DFT results

We ran HSE06 ΔSCF on r²SCAN+rVV10 geometries on an O atom (bonded to C, and to Si of the surface; accepting an H bond from O) of intact adsorbed MeCHO on amorphous Si2N2O with 1.7 NH2, 3.4 OH and 3.4 NH per nm² (coverage 0.85 per nm²) (remark: not checked against measurements; one small patch, and a learned potential made the glass; the surface is metastable, as it has a lower form; at best metastable, as a reacted form is lower) and found that its core-level O 1s binding-energy shift (relative to O bonded to C in gaseous MeCHO) is -1.45 eV.
When an O atom (bonded to 2 Si at 1.64 Å with an angle of 149°; 1.6 Å from the defect's centre; at the Si/SiO2 interface at the channel's lower face) at a Si dangling bond (backed by two Si and one O) (charge 0; spin moment 1 μB; 0.5 Å into the Si from the Si/SiO2 interface at the channel's lower face) in a stack of ZrO2/SiO2 bilayer on (001) silicon is calculated with r²SCAN ΔSCF on HSE06 geometries (remark: atoms' shifts narrowly missed their lab check; one small model of the interface; the mean of any spin-split line), the core-level O 1s binding-energy shift (relative to the same atom without the defect) is -0.08 eV.
We ran HSE06 ΔSCF on an O atom (bonded to 2 Si at 1.64 to 1.65 Å with an angle of 136°; 3.5 Å from the defect's centre; 0.2 Å into the amorphous SiO2 from the interface) at a Si dangling bond (backed by three Si, a centre of the Pb family) (charge -1; 0.8 Å into the Si from the interface) in a stack of SiO2/Si(001) (remark: atoms' shifts narrowly missed their lab check; one small model of the interface) and found that its core-level O 1s binding-energy shift (relative to the same atom without the defect) is -0.77 eV.
When an O atom (in C11H10Co2O5; bonded to C, and to W of the surface; one of 2 alike) of the adsorbed product of the step CCTBA → CO* + C11H10Co2O5* (CCTBA dissociates at its Co-C bond) on bare W(110) (coverage 0.88 per nm²) is calculated with r²SCAN ΔSCF on r²SCAN+rVV10 geometries (remark: not checked against measurements; the product may have lower forms), the core-level O 1s binding-energy shift (relative to O bonded to C in gaseous CCTBA, after adding the adsorbate-free surface's work function) is -3.83 eV, the initial-state part of the O 1s shift (relative to O bonded to C in gaseous CCTBA, after adding the adsorbate-free surface's work function) is -0.77 eV and the final-state (screening) part of the O 1s shift (relative to O bonded to C in gaseous CCTBA, after adding the adsorbate-free surface's work function) is -3.06 eV.